Calculated properties

formula & case & method & remark & result \\
\hline
amorphous indium gallium zinc oxide with an atomic ratio of In:Ga:Zn = 1:4:1 & O atom (neighbours Ga at 1.84 Å (which has 4 O), Ga at 1.86 Å (4 O), Ga at 2.05 Å (5 O), In at 2.50 Å (7 O)), defect-free, quenched sample 5, 1 eV broadening, energy scale calibrated to ZnO's measured peak & r2SCAN with half a core hole & not checked against measurements; a learned potential made the glass & oxygen K-edge photoabsorption cross section at peak 1 of 2 1.71 Mb; O K-edge absorption cross section at the 2nd of 2 peaks 0.80 Mb \\
non-crystalline InGaZnO$_{4}$ formed by cooling at 270 kelvin per picosecond & O atom (neighbours Ga at 1.92 Å (which has 4 O), Zn at 1.96 Å (4 O), Zn at 2.07 Å (4 O), Zn at 2.08 Å (4 O); 2.9 Å from the defect) at an O vacancy (charge +2; the missing O was bonded to 2 In and 2 Zn; nearest metals In at 2.4 Å, Zn at 2.4 Å, In at 2.4 Å, Zn at 2.5 Å and Zn at 3.2 Å), 1 eV broadening, energy scale calibrated to ZnO's measured peak & r2SCAN with half a core hole & not checked against measurements; a learned potential made the glass & σ$_{abs}$ at the only O K-edge peak 1.48 Mb \\
amorphous indium gallium zinc oxide with an atomic ratio of In:Ga:Zn = 3:2:1 & O atom (neighbours Zn at 1.96 Å (which has 4 O), In at 1.99 Å (4 O), In at 2.07 Å (5 O)), defect-free, quenched sample 2, 1 eV broadening, energy scale calibrated to ZnO's measured peak & LAK with a full core hole on r2SCAN geometries & not checked against measurements; a learned potential made the glass & oxygen K-edge photoabsorption cross section at peak 1 of 4 0.64 Mb; O K-edge absorption cross section at the 2nd of 4 peaks 0.97 Mb; σ$_{peak}$ (O K-edge XAS, peak 3 of 4) 0.86 Mb; σ$_{peak}$ (O K-edge, peak 4 of 4) 0.33 Mb \\
amorphous GaZnO_x (Ga/Zn = 1/5) & O atom (neighbours Ga at 1.80 Å (which has 3 O), Zn at 2.06 Å (4 O), Zn at 2.11 Å (4 O), Zn at 2.16 Å (4 O); 2.41 Å from the defect) at an O vacancy (charge +2; the missing O was bonded to 2 Ga and 1 Zn; nearest metals Ga at 1.9 Å, Zn at 2.2 Å, Zn at 3.3 Å, Zn at 3.5 Å and Zn at 3.5 Å), 1 eV broadening, energy scale calibrated to ZnO's measured peak & r2SCAN with half a core hole & not checked against measurements; a learned potential made the glass; includes a lasting rearrangement of the glass & oxygen K-edge photoabsorption cross section at peak 1 of 5 1.03 Mb; O K-edge absorption cross section at the 2nd of 5 peaks 0.85 Mb; σ$_{peak}$ (O K-edge XAS, peak 3 of 5) 0.99 Mb; σ$_{peak}$ (O K-edge, peak 4 of 5) 0.76 Mb; σ$_{peak}$ (O K-edge, peak 5 of 5) 0.55 Mb \\
amorphous GaZnO_x (Ga/Zn = 2/1) & O atom (neighbours Ga at 1.89 Å (which has 4 O), Ga at 1.91 Å (4 O), Ga at 1.96 Å (5 O); 2.47 Å from the defect) at an O vacancy (charge +2; the missing O was bonded to 3 Ga; nearest metals Ga at 2.2 Å, Ga at 2.2 Å, Ga at 2.8 Å, Ga at 3.3 Å and Zn at 3.4 Å), 1 eV broadening, energy scale calibrated to ZnO's measured peak & r2SCAN with a full core hole & not checked against measurements; a learned potential made the glass; includes a lasting rearrangement of the glass & oxygen K-edge photoabsorption cross section at peak 1 of 3 0.91 Mb; O K-edge absorption cross section at the 2nd of 3 peaks 0.95 Mb; σ$_{peak}$ (O K-edge XAS, peak 3 of 3) 0.69 Mb \\
amorphous InZnO_x (In/Zn = 1/2) & O atom (neighbours Zn at 2.00 Å (which has 4 O), Zn at 2.01 Å (4 O), Zn at 2.06 Å (4 O), In at 2.06 Å (4 O); 2.26 Å from the defect) at an O vacancy (charge +2; the missing O was bonded to 2 In and 2 Zn; nearest metals Zn at 2.2 Å, In at 2.5 Å, In at 2.6 Å, Zn at 2.7 Å and Zn at 3.1 Å), 1 eV broadening, energy scale calibrated to ZnO's measured peak & r2SCAN with a full core hole & not checked against measurements; a learned potential made the glass & oxygen K-edge photoabsorption cross section at peak 1 of 2 1.23 Mb; O K-edge absorption cross section at the 2nd of 2 peaks 0.51 Mb \\